HSE predicts that Al2SbP [P-4m2] has a calculated smallest direct gap of 1.24 eV.

HSE predicts that defect chalcopyrite zinc gallium selenide [I-4] has a calculated smallest direct gap of 2.52 eV. Experiment gives it a band gap of 2.2 eV (defect chalcopyrite, 298 K, approximate).

HSE predicts that SrBiMnFeO6 [R3] has a calculated smallest direct gap of 3.07 eV.

HSE gives HfV2O6 [Pbcn] a calculated smallest direct gap of 2.20 eV, a mass per unit volume of 6.84 g/cm3 and an energy relative to competing phases of 30 meV/atom.

r2SCANh gives copper(II) chromite (CuCr2O4) [I4_1/amd] a calculated smallest direct gap of 1.56 eV, a mass per unit volume of 5.50 g/cm3 and an energy relative to competing phases of 7 meV/atom. When it is measured, the density is 5.4 g/cm³ (tetragonal spinel).

HSE gives elpasolite Cs2NaScF6 [Fm-3m] a calculated smallest direct gap of 9.46 eV.

HSE predicts that NaSr3SbO6 [R-3c] has a calculated smallest direct gap of 5.04 eV.

r²SCAN gives MgGa2SnN4 [Pmn2_1] a calculated smallest direct gap of 1.80 eV.

HSE predicts that KNaS2O7 [P-1] has a calculated smallest direct gap of 7.70 eV.

r²SCAN gives TiGeO4 [I4_1md] a calculated smallest direct gap of 1.85 eV.

HSE predicts that osmium sesquisilicide (Os2Si3) [P-4c2] has a calculated smallest direct gap of 1.35 eV, a mass per unit volume of 11.14 g/cm3 and an energy relative to competing phases of 34 meV/atom. In experiments on Os2Si3 (Pbcn), the band gap is 2.3 eV (direct, approximate). In experiments on Os2Si3 (orthorhombic Ru2Ge3 type, Pbcn), the density is 11.15 g/cm³ (X-ray density).

r2SCAN+rVV10 predicts that Mg2SnSiAs4 [I-4] has a calculated smallest direct gap of 1.58 eV.

HSE predicts that KEr2CuSe4 [Cmcm] (remark: 4f levels left out) has a calculated smallest direct gap of 1.97 eV.

HSE gives Ba4Bi2O9 [P6_3/mmc] a calculated smallest direct gap of 3.37 eV.

HSE predicts that SrAlSi5O2N7 [P1] has a calculated smallest direct gap of 5.30 eV.

HSE gives orthoferrite SmFeO3 [Pnma] (remark: 4f levels left out) a calculated smallest direct gap of 3.62 eV. In experiments on it, the optical gap is 2.06 eV.